Simulation summary

## polar orthorhombic HfO2 (space group 29) with cation-site Tm at 6.25% and compensating O vacancies on 1.56% of the O sublattice, cell and ions relaxed to zero stress, single Hf30Tm2O63 SQS cell
HSE06 results
remark: not checked against measurements
mean high-frequency relative permittivity: 4.36